First-principles data

tetragonal GaAg2Zr (space group I4/mmm) by r2SCAN+SOC → formation energy from the elements -0.1 eV atom⁻¹
SrZr2Pt2 (space group I4/mmm) by MS2 (remark: doubtful: it includes the strain energy of another functional's geometry) → formation energy from the elements -0.7 eV atom⁻¹
trigonal HfLiRbF6 (space group P312) by DFT (r2SCAN) (remark: doubtful: two programs disagree under PBEsol) → formation energy from the elements -3.7 eV atom⁻¹
cubic HgKCsTe (space group F-43m) by DFT (PBEsol) → formation energy from the elements -0.7 eV atom⁻¹
hexagonal Ir3SrB2 (space group P6/mmm) by RPA@r2SCAN (remark: doubtful: it includes the strain energy of another functional's geometry) → formation energy from the elements -0.5 eV atom⁻¹
monoclinic Hg4SSe3 (space group Cm) by DFT (r2SCAN) → formation energy from the elements -0.2 eV atom⁻¹
tetragonal TiSi3C4 (space group P-4m2) by RPA@r2SCAN → formation energy from the elements -0.2 eV atom⁻¹
trigonal Zn5MgO6 (space group P31m) by DFT (r2SCAN) → formation energy from the elements -1.8 eV atom⁻¹
trigonal MoTiW2S8 (space group P3m1) by r2SCAN+rVV10 → formation energy from the elements -1.1 eV atom⁻¹
ZrNbCN (space group P4/mmm) by hybrid DFT (HSE06) (remark: doubtful: it includes the strain energy of another functional's geometry) → formation energy from the elements -1.2 eV atom⁻¹
In5N2P3 (space group R3m) by DFT (r2SCAN) → formation energy from the elements -0.1 eV atom⁻¹
rhombohedral Ti2MgCaO6 (space group R3) by revTPSS (remark: doubtful: it includes the strain energy of another functional's geometry) → formation energy from the elements -3.1 eV atom⁻¹